C3H3N7O3 [P-1], (100)-plane biaxial strain: -1.6%
functional: rVV10
remark: doubtful
average electron effective mass: 9.33 m0

CuAlS2 [P42/m]
functional: PBEsol+D3
average electron effective mass: 0.57 m0
expt.: CuAlS2 (I-42d): electron mass 0.12 m_e (single crystal, exciton reflectivity analysis)

SrO2 [Pa-3]
functional: r2SCAN
average electron effective mass: 1.80 m0

ScInGaCoO6 [R3]
functional: r2SCAN
remark: doubtful
average electron effective mass: 2.63 m0